cubic BaTiO3 (Pm-3m); r2SCAN0; electronic part of the relative permittivity (ε_el) 5.11; lowest Γ-point optical vibrational wavenumber -237 cm-1; frequency of the highest optical mode at the Γ point (LO–TO splitting included) 694 cm-1; vs expt.: BaTiO3 (P4mm): electronic permittivity 5.8 (square of refractive index)